DFT results

Q: What does DFT (r2SCAN) give for CmC6 (space group Cmcm)?
A: The calculated density is 6.53 g/cc, the ΔE vs. competing phases is 78 meV atom⁻¹, the cohesive energy per atom is 7.09 eV/atom and the Fermi-level density of states is 0.18 per eV per atom.